Simulation summary

aqueous cleavage of the Si-O bond of Si(OSi(OH)3)2F-OSi(OH)3 (a cluster model of SiO2) by water, 3 additional explicit water molecules, pure water, associative mechanism by PBE0-D3(BJ)/SMD//B3LYP-D4 (remark: this method missed its lab check; the change with temperature is unreliable) → log10 of the Eyring rate per bond in s⁻¹ (80 °C, in pure water) 2.3, log10 of the Eyring rate per bond in s⁻¹ (160 °C, in pure water) 2.8